Compound; Space group; Case; Method; Calculated smallest direct gap [eV]
Sc4Sr3O9; R-3, no. 148; -; DFT-r2SCAN; 4.219
GaCu2ScO4; P-3m1, no. 164; (0001) biaxial strain, ε = +0.75%; RS-DDH; 3.528